Calculated properties

At the MACE-MPA-0 (machine-learned potential) level, orthorhombic Co<sub>2</sub>RuSi<sub>6</sub> (space group Immm) (remark: doubtful: it relaxed to a cell whose proportions differ from the given one's by over 8%; without LO-TO splitting) shows a highest zone-center phonon frequency of 363 cm⁻¹.